Computed values

VTaO₅ in Cmcm, temperature: 300 | Boltzmann equation in PBEsol | mean κL at room temperature (BTE, PBEsol) 2.37 W/(m·K) | smallest principal value of the PBEsol BTE lattice thermal conductivity tensor at room temperature 1.33 W/(m·K) | ratio of κph in the most conductive direction to that in the least conductive (300 K, Boltzmann equation, PBEsol) 2.33 | average fractional linewidth Γ/ω at room temperature from the phonon BTE with PBEsol force constants 6.7 % | ratio of off-diagonal to total phonon thermal conductivity at room temperature in a PBEsol BTE calculation 23 %
ZrLi₂F₆ in C2/c, temperature: 300 | Boltzmann equation in PBEsol | mean κL at room temperature (BTE, PBEsol) 1.91 W/(m·K) | smallest principal value of the PBEsol BTE lattice thermal conductivity tensor at room temperature 1.70 W/(m·K) | ratio of κph in the most conductive direction to that in the least conductive (300 K, Boltzmann equation, PBEsol) 1.34 | average fractional linewidth Γ/ω at room temperature from the phonon BTE with PBEsol force constants 8.0 % | ratio of off-diagonal to total phonon thermal conductivity at room temperature in a PBEsol BTE calculation 42 %
Ga₂B₄P₆O₂₄ in P4̄, temperature: 300 | Boltzmann equation in PBEsol | mean κL at room temperature (BTE, PBEsol) 7.28 W/(m·K) | smallest principal value of the PBEsol BTE lattice thermal conductivity tensor at room temperature 2.93 W/(m·K) | ratio of κph in the most conductive direction to that in the least conductive (300 K, Boltzmann equation, PBEsol) 3.22 | average fractional linewidth Γ/ω at room temperature from the phonon BTE with PBEsol force constants 1.4 % | ratio of off-diagonal to total phonon thermal conductivity at room temperature in a PBEsol BTE calculation 8 %
rutile-type MgH₂, temperature: 300 | Boltzmann equation in PBEsol | mean κL at room temperature (BTE, PBEsol) 28.35 W/(m·K) | smallest principal value of the PBEsol BTE lattice thermal conductivity tensor at room temperature 24.74 W/(m·K) | ratio of κph in the most conductive direction to that in the least conductive (300 K, Boltzmann equation, PBEsol) 1.44 | average fractional linewidth Γ/ω at room temperature from the phonon BTE with PBEsol force constants 1.2 % | ratio of off-diagonal to total phonon thermal conductivity at room temperature in a PBEsol BTE calculation 1 %
RhCuO₂ in P6₃/mmc, temperature: 300 | Boltzmann equation in PBEsol | mean κL at room temperature (BTE, PBEsol) 69.56 W/(m·K) | smallest principal value of the PBEsol BTE lattice thermal conductivity tensor at room temperature 69.48 W/(m·K) | ratio of κph in the most conductive direction to that in the least conductive (300 K, Boltzmann equation, PBEsol) 1.00 | average fractional linewidth Γ/ω at room temperature from the phonon BTE with PBEsol force constants 0.4 % | ratio of off-diagonal to total phonon thermal conductivity at room temperature in a PBEsol BTE calculation 0.0 %
ZrBe₂F₈ in I4̄, temperature: 300 | Boltzmann equation in PBEsol | mean κL at room temperature (BTE, PBEsol) 6.19 W/(m·K)
VCu₂LiS₄ in P4̄2m, temperature: 300 | Boltzmann equation in PBEsol | mean κL at room temperature (BTE, PBEsol) 8.04 W/(m·K)
SrS₃ in P4̄2₁m | Boltzmann equation in PBEsol | mean κL at room temperature (BTE, PBEsol) 1.80 W/(m·K)
beta-PtO₂ in Pnnm, temperature: 300 | Boltzmann equation in PBEsol | mean κL at room temperature (BTE, PBEsol) 139.9 W/(m·K) | smallest principal value of the PBEsol BTE lattice thermal conductivity tensor at room temperature 99.97 W/(m·K) | ratio of κph in the most conductive direction to that in the least conductive (300 K, Boltzmann equation, PBEsol) 2.13 | average fractional linewidth Γ/ω at room temperature from the phonon BTE with PBEsol force constants 0.2 % | ratio of off-diagonal to total phonon thermal conductivity at room temperature in a PBEsol BTE calculation 0.0 %
RhKSeS in P3m1, temperature: 300 | Boltzmann equation in PBEsol | mean κL at room temperature (BTE, PBEsol) 8.49 W/(m·K)
Th₂SrN₂F₄ in I4/mmm, temperature: 300 | Boltzmann equation in PBEsol | mean κL at room temperature (BTE, PBEsol) 6.08 W/(m·K)
KLa2PaO6 in P-3m1, temperature: 300 | Boltzmann equation in PBEsol | mean κL at room temperature (BTE, PBEsol) 4.66 W/(m·K)
marcasite-type OsAs₂ | Boltzmann equation in PBEsol | mean κL at room temperature (BTE, PBEsol) 31.32 W/(m·K)
SmThN2Br in P3m1, temperature: 300 | Boltzmann equation in PBEsol | mean κL at room temperature (BTE, PBEsol) 7.45 W/(m·K) | smallest principal value of the PBEsol BTE lattice thermal conductivity tensor at room temperature 1.98 W/(m·K) | ratio of κph in the most conductive direction to that in the least conductive (300 K, Boltzmann equation, PBEsol) 5.14 | average fractional linewidth Γ/ω at room temperature from the phonon BTE with PBEsol force constants 1.2 % | ratio of off-diagonal to total phonon thermal conductivity at room temperature in a PBEsol BTE calculation 1 %
Th₂O₃Se in P4/nmm, temperature: 300 | Boltzmann equation in PBEsol | mean κL at room temperature (BTE, PBEsol) 8.44 W/(m·K)
β-VO(PO4) in Pnma, temperature: 300 | Boltzmann equation in PBEsol | mean κL at room temperature (BTE, PBEsol) 4.77 W/(m·K) | smallest principal value of the PBEsol BTE lattice thermal conductivity tensor at room temperature 2.52 W/(m·K) | ratio of κph in the most conductive direction to that in the least conductive (300 K, Boltzmann equation, PBEsol) 3.40 | average fractional linewidth Γ/ω at room temperature from the phonon BTE with PBEsol force constants 1.9 % | ratio of off-diagonal to total phonon thermal conductivity at room temperature in a PBEsol BTE calculation 11 %